DFT results

## Si(111) covered by 1 ML H (one per top Si atom), etch step (*Si)3SiF + HF(g) + HF(g) → (*Si)2SiF2 + *SiH + HF(g) (HF breaking the Si-Si back bond, with a second HF as the proton's relay), 1.15 nm² supercell
transition-state theory on ωB97M-V//r2SCAN+rVV10 results
remark: r2SCAN+rVV10 missed its lab check on barriers
log10(k/s⁻¹) from the adsorbed state at 25 °C: -21.1
log10(k/s⁻¹) from the adsorbed state at 250 °C: -6.7
log10(k/s⁻¹) from the adsorbed state at 600 °C: 1.0

## α-cristobalite SiO2(101) with 4.9 single silanols per nm², reaction O-Ru(EtCp)* + N2H4 → O-Ru(NHNH2)* + EtCpH (co-reactant's ligand exchange; following O-H* + Ru(EtCp)(dmpd) → O-Ru(EtCp)* + Hdmpd; the grafted Ru is bonded to one O and one OH of the surface; dmpd = 2,4-dimethylpentadienyl), 1.63 nm² cell
transition-state theory on r2SCAN+rVV10 results
remark: this method missed its lab check on barriers; a spin crossing wasn't calculated; the products lie above the transition state; the reference surface relaxed to a lower form
log10(k/s⁻¹) from the adsorbed state at 100 °C: -8.3
log10(k/s⁻¹) from the adsorbed state at 200 °C: -4.0
log10(k/s⁻¹) from the adsorbed state at 300 °C: -1.2
log10(k/s⁻¹) from the adsorbed state at 400 °C: 0.8